Calculated properties

compound, symmetry, system, measured, functional, remark, result
Al2AsP, "P3m1, trigonal", -, -, DFT (r2SCAN), -, lowest zone-center optical phonon frequency (negative if imaginary) 50.83 cm^-1; average ε∞ 7.792; long-wavelength index of refraction (isotropic average) 2.791
P4Sn3, "P6_3/m, hexagonal", -, -, DFT (LDA), -, lowest zone-center optical phonon frequency (negative if imaginary) -141.2 cm^-1
AgInO, "P-42m, tetragonal", -, -, DFT-PBEsol, -, lowest zone-center optical phonon frequency (negative if imaginary) -67.17 cm^-1
NaCrNbS4, P2/m, -, -, PET-OMat-S (machine-learned potential), -, lowest zone-center optical phonon frequency (negative if imaginary) -86.02 cm^-1
reidite (ZrSiO4), I41/a, +2% biaxial strain in the (100) plane, "unstrained ZrSiO4 (phase not stated): electronic permittivity = 3.8 (refractive index squared); unstrained ZrSiO4 (zircon): refractive index = 1.923 (at 589 nm, 293 K, birefringent crystal)", DFT-PBEsol, -, lowest zone-center optical phonon frequency (negative if imaginary) 185.4 cm^-1; average ε∞ 4.610; long-wavelength index of refraction (isotropic average) 2.147
C3Sn5, "P-43m, cubic", -, -, DFT-PBEsol, -, lowest zone-center optical phonon frequency (negative if imaginary) 69.96 cm^-1
2H-gallium(III) arsenide, -, -1.5% uniaxial strain along [11-20], -, DFT (LDA), -, lowest zone-center optical phonon frequency (negative if imaginary) 53.15 cm^-1
AgLiS, "F-43m, cubic", -, -, MS2, -, lowest zone-center optical phonon frequency (negative if imaginary) 147.2 cm^-1
B2 cobalt aluminide, -, +2.25% uniaxial strain along [001], -, MEAM (force field), -, lowest zone-center optical phonon frequency (negative if imaginary) 285.8 cm^-1
LiCdF3, Pm-3m, -, -, DFT (LDA), -, lowest zone-center optical phonon frequency (negative if imaginary) -256.5 cm^-1
Ga4SSe2Te, "R3m, rhombohedral", -, -, PET-MAD-S 1.6+D3(BJ) (machine-learned potential), -, lowest zone-center optical phonon frequency (negative if imaginary) 20.22 cm^-1
Hg3ZnS2Se2, I4/mmm, -, -, PET-OMAD-S (machine-learned potential), -, lowest zone-center optical phonon frequency (negative if imaginary) 34.65 cm^-1
LaNaO4Ti, "I4mm, tetragonal", -, -, SevenNet-l3i5 (machine-learned potential), -, lowest zone-center optical phonon frequency (negative if imaginary) 62.56 cm^-1
3C-gallium(III) phosphide, -, +4.5% shear strain between [110] and [001], -, PET-MAD-S 1.6 (machine-learned potential), -, lowest zone-center optical phonon frequency (negative if imaginary) 341.5 cm^-1
FeSi3, "Fm-3m, cubic", -, -, MACE-MPA-0 (machine-learned potential), -, lowest zone-center optical phonon frequency (negative if imaginary) -69.60 cm^-1
GeSi3, P-4m2, +1.5% biaxial strain in the (100) plane, -, GFN1-xTB (tight binding), -, lowest zone-center optical phonon frequency (negative if imaginary) 104.7 cm^-1
AsBO3Sr3, "P6_3/mmc, hexagonal", -, -, MACE-MPA-0 (machine-learned potential), -, lowest zone-center optical phonon frequency (negative if imaginary) 63.06 cm^-1
alpha-quartz silicon dioxide, -, -, -, vdW-DF-cx, -, lowest zone-center optical phonon frequency (negative if imaginary) 136.0 cm^-1
AlCoZn, "F-43m, cubic", -, -, DFT-PBEsol, -, lowest zone-center optical phonon frequency (negative if imaginary) 216.9 cm^-1
In2SSe, "P-6m2, hexagonal", -, -, PBE+D3, -, lowest zone-center optical phonon frequency (negative if imaginary) 19.53 cm^-1
rock-salt silver(I) bromide, "Fm-3m, cubic", +1% biaxial strain in the (111) plane, -, DFT-PBEsol, -, lowest zone-center optical phonon frequency (negative if imaginary) 81.85 cm^-1
CoCl2 (cobalt dichloride), -, "sheet, +1.5% uniaxial strain along a shortest lattice vector", -, DFT (r2SCAN), -, lowest zone-center optical phonon frequency (negative if imaginary) 156.7 cm^-1
NbTe4W, "P-6m2, hexagonal", -, -, vdW-DF, -, lowest zone-center optical phonon frequency (negative if imaginary) 20.16 cm^-1
AlGaGe2Li2, "R3m, rhombohedral", +5.4% shear strain between [11-20] and [0001], -, SevenNet-l3i5+D3(BJ) (machine-learned potential), -, lowest zone-center optical phonon frequency (negative if imaginary) 70.20 cm^-1
HfSSe, -, sheet, -, DFT-PBE, -, lowest zone-center optical phonon frequency (negative if imaginary) 106.3 cm^-1
BN6Sc5, "P3m1, trigonal", -, -, SevenNet-0 (machine-learned potential), -, lowest zone-center optical phonon frequency (negative if imaginary) -396.9 cm^-1
Mg2Pb (magnesium plumbide), "Fm-3m, cubic", -, -, DFT-PBEsol, -, lowest zone-center optical phonon frequency (negative if imaginary) 180.4 cm^-1
Al2Co, "P-3m1, trigonal", -, -, RPBE, -, lowest zone-center optical phonon frequency (negative if imaginary) 59.94 cm^-1
Ge2S3Sn, "Cm, monoclinic", -, -, PET-OMAD-S (machine-learned potential), doubtful: it relaxed to a cell whose proportions differ from the given one's by over 8%, lowest zone-center optical phonon frequency (negative if imaginary) 68.01 cm^-1
GaScN2, P3m1, -, -, DFT (r2SCAN), -, lowest zone-center optical phonon frequency (negative if imaginary) 150.6 cm^-1
Al2CuRh, "P4/mmm, tetragonal", -, -, PET-OMat-S (machine-learned potential), -, lowest zone-center optical phonon frequency (negative if imaginary) 126.2 cm^-1
CuO8SbTe2, "Pm, monoclinic", -, -, MACE-MPA-0 (machine-learned potential), -, lowest zone-center optical phonon frequency (negative if imaginary) -77.52 cm^-1